- amorphous In-Ga-Zn oxide (In:Ga:Zn = 1:1:4), 18 O atoms (those within 4 Å of the defect) at an O vacancy with one H 3.4 Å away (charge -1; as H on metal; the missing O was bonded to 1 Ga and 2 Zn; the metals nearest to the vacant site are Zn at 1.6 Å, Zn at 1.7 Å, Zn at 2.1 Å, Zn at 2.2 Å and Zn at 3.3 Å): r²SCAN (remark: not checked against measurements; a learned potential made the glass; it may ionize in a larger cell; metals trap two of the electrons, and in HSE06 such forms are almost never as stable as charge +1; includes a lasting rearrangement of the glass; without the cell's charged background, about 0.2 eV higher per unit of positive charge) average initial-state O 1s BE shift vs. the same atoms in the defect-free cell -0.04 eV